DFT results

hexagonal GaMn₆ZrSi₅ (space group P-6m2, no. 187) / hybrid DFT (HSE06) / density of states within about 0.4 eV of the Fermi level: 0.314 states/eV per atom / spin polarisation near the Fermi level: -14.63 % / largest spin moment on one atom: 3.834 μB
Cu9Hg2Ge (space group P4/mmm) / hybrid DFT (HSE06) / density of states within about 0.4 eV of the Fermi level: 0.211 states/eV per atom
CrRu2ZnGa (space group Pmmn) / DFT (r2SCAN) / density of states within about 0.4 eV of the Fermi level: 0.490 states/eV per atom / spin polarisation near the Fermi level: 48.45 % / largest spin moment on one atom: 1.814 μB
orthorhombic ZrTi₃C₃ (space group Cmcm, no. 63), on the lattice of Ti3VC3 / DFT (r2SCAN) / density of states within about 0.4 eV of the Fermi level: 0.364 states/eV per atom / shear modulus (Hill average): 163.4 GPa / Young's modulus (Hill average): 412.8 GPa / Poisson's ratio (Hill average): 0.263 / longitudinal speed of sound in a polycrystal: 9.389 km/s / transverse speed of sound in a polycrystal: 5.321 km/s